Within HSE06 + spin-orbit coupling, p-type conduction in n = 3 Ruddlesden–Popper Sr4Ti3O10 is found to have a Seebeck coefficient at 900 K (doping 1e+18 per cm³) of 833 μV/K, a Seebeck coefficient at 900 K (doping 1e+19 per cm³) of 635 μV/K, a Seebeck coefficient at 900 K (doping 1e+20 per cm³) of 437 μV/K and a Seebeck coefficient at 900 K (doping 1e+21 per cm³) of 241 μV/K.